1. monoclinic ZnGaInO$_{4}$ in P2/m, mercury dopant on a gallium site, ordered-cation model, N↑ − N↓ equivalent to 1 μB at q = 0 and 0 μB at q = -1: HISS mass-weighted displacement ΔQ between the charge states (0/-1) 2.42 amu^½ Å, largest displacement of an atom between the charge states (0/-1) 0.18 Å
2. 4H-SiC in P63mc, interstitial N, net spin 1 μB at charge 0 and 0 μB at charge -1, in a metastable form at charge 0: r2SCAN meta-GGA mass-weighted displacement ΔQ between the charge states (0/-1) 4.14 amu^½ Å, largest displacement of an atom between the charge states (0/-1) 0.51 Å